With r2SCAN+rVV10, we obtain for Sn3(BO3)2 [R-3c] an atomic volume of 14 Å3/atom.
With r2SCAN, we obtain for InRhY2 [Fm-3m, cubic] an atomic volume of 23 Å3/atom.
With r2SCAN, we obtain for LiReAl2 [I4/mmm] an atomic volume of 14 Å3/atom.
With r2SCAN, we obtain for BeScSi [P63/mmc, hexagonal] an atomic volume of 15 Å3/atom.